## vanadium metal in Fd-3m, (001) surface, 6.3 Å thick film
r²SCAN results
DOS within ~0.2 eV of EF: 0.859 states/eV per atom

## CoGa5 in I4/mcm, Cd substituting for Ga (2-fold site), 1 in 20
r²SCAN results
DOS within ~0.4 eV of EF: 0.405 states/eV per atom

## ordered In0.5Ga0.5Bi in C2/m, (110) surface, 4.3 Å thick film
r²SCAN results
remark: doubtful
work function φ: 4.0 eV

## Zr2NbCo4Ge4 in Imm2
HSE results
enthalpy of formation: -0.4 eV/atom